First-principles data

Q: What does ωB97M-V/SMD//B3LYP-D4 with no outer waters give for the uncharged aqueous species [Al(C₆H₆NO₆)(H₂O)₂] (octahedral, singlet, ligand bound by 1 amine N and 3 carboxyl O; ligand, in any protonation state: nitrilotriacetate)?
A: The lowest Wiberg bond order from Al to the ligand's carboxyl O is 0.42, the highest Wiberg bond order from Al to the ligand's carboxyl O is 0.43, the Wiberg bond order from Al to the ligand's amine N is 0.29, the lowest Wiberg bond order from Al to water is 0.34 and the highest Wiberg bond order from Al to water is 0.37.